CdS5 [Pmn2_1, No. 31]; PET-OMat-S (machine-learned potential) (remark: doubtful: it includes the strain energy of another functional's geometry); enthalpy of formation 0.0 eV per atom
BiGaSe2Te [R3m, No. 160]; PET-OMat-S (machine-learned potential) (remark: doubtful: it includes the strain energy of another functional's geometry); enthalpy of formation -0.3 eV per atom
In2SeS [Pnma, No. 62]; r2SCAN+D3(BJ); enthalpy of formation -0.7 eV per atom
PbGeSi2O8 [P3m1, No. 156]; GGA-PBE; enthalpy of formation -1.8 eV per atom
Cu6P3As [R-3m]; PBE+D3(BJ) (remark: doubtful: it includes the strain energy of another functional's geometry); enthalpy of formation 0.2 eV per atom
BaHgSe2 [R-3m]; SevenNet-l3i5 (machine-learned potential); enthalpy of formation -1.1 eV per atom
3C-SiC; SevenNet-0 (machine-learned potential); enthalpy of formation -0.3 eV per atom [lab value: formation enthalpy -66.9 kJ/mol, or -0.347 eV/atom (cubic, 298 K)]
LiInSnO4 [Pmc2_1, No. 26]; GGA-PBEsol; enthalpy of formation -1.7 eV per atom
SrPbRu2O6 [Pmma, No. 51], Pmma-ordered, unlike-pair fraction 33%; GGA-PBEsol (remark: doubtful: it includes the strain energy of another functional's geometry); enthalpy of formation -1.6 eV per atom
SnReS3Se [P3m1, No. 156]; rVV10; enthalpy of formation -0.2 eV per atom
Li3Cu5O4 [C2, No. 5]; PBEsol+D3(BJ) (remark: doubtful: it includes the strain energy of another functional's geometry); enthalpy of formation -0.8 eV per atom
InGa5P4 [R3m]; LDA; enthalpy of formation -0.3 eV per atom
CdZn4O5 [Imm2, No. 44]; GGA-PBEsol; enthalpy of formation -1.4 eV per atom
InGaAlAs3 [P1, No. 1]; PBE+D3(BJ) (remark: doubtful: it includes the strain energy of another functional's geometry); enthalpy of formation -0.3 eV per atom
NaCuTaNbO6 [R3]; LDA; enthalpy of formation -2.5 eV per atom
YIn2N3 [P-3m1, No. 164]; LDA (remark: doubtful: it includes the strain energy of another functional's geometry); enthalpy of formation -0.7 eV per atom
Cd2SSe [Cm, No. 8], Cm-ordered, unlike-pair fraction 44%; GGA-PBE; enthalpy of formation -0.6 eV per atom
SrCaRuO4 [I4mm, No. 107]; MACE-MPA-0 (machine-learned potential); enthalpy of formation -2.2 eV per atom
DyCoSn [Pnma, No. 62]; GGA-PBE; enthalpy of formation -0.5 eV per atom
Rb2SnI6 [Fm-3m]; PBEsol+D3; enthalpy of formation -1.4 eV per atom
Sr2ZrTiO6 [P4/mmm, No. 123]; GGA-PBEsol; enthalpy of formation -3.3 eV per atom
ZrTi2VSi8 [Pmm2, No. 25]; rSCAN; enthalpy of formation -0.5 eV per atom
AgBiSe2 [P3m1, No. 156]; r²SCAN (remark: doubtful: it includes the strain energy of another functional's geometry); enthalpy of formation -0.2 eV per atom [lab value: AgBiSe2 (P-3m1): formation enthalpy -0.244 eV/atom (298 K, EMF)]
Ga3AlAs2Sb2 [Pmm2]; r2SCAN+D3(BJ) (remark: doubtful: it includes the strain energy of another functional's geometry); enthalpy of formation -0.3 eV per atom